1. tetragonal Ag4In (I4/m, no. 87): r2SCAN enthalpy of formation 0.0 eV atom⁻¹
2. orthorhombic RuBiPb (Fdd2, no. 43): r2SCAN enthalpy of formation 0.2 eV atom⁻¹